Simulation summary

Ho2TcH6 [#225] / r2SCAN / formation energy -0.61 eV per atom
BeAlAsTe [#31] / r2SCAN / formation energy -0.53 eV per atom
Be2AsP [#19] / r2SCAN / formation energy -0.16 eV per atom
MnFe6Ge2 [P-3m1] / r2SCAN / formation energy -0.02 eV per atom
ZrSn2O6 [#29] / r2SCAN / formation energy -2.47 eV per atom
Ac2Ti2O7 [#62] / r2SCAN / formation energy -3.63 eV per atom
Mg6Ni3Mn2O12 [#5] / r2SCAN+U / formation energy -2.33 eV per atom
Bi2PTe3IBr2 [#8] / rev-vdW-DF2 / formation energy -0.31 eV per atom
Zr3C2Cl2 [#164] / r2SCAN / formation energy -1.52 eV per atom
AuSi2AsP2 [Cmc21] / HSEsol / formation energy -0.14 eV per atom
Pb3Mg2GeV2O12 [I41/acd] / r2SCAN+U / formation energy -2.22 eV per atom
LuSc5Au6Sb8 [#160] / r2SCAN+rVV10 / formation energy -0.65 eV per atom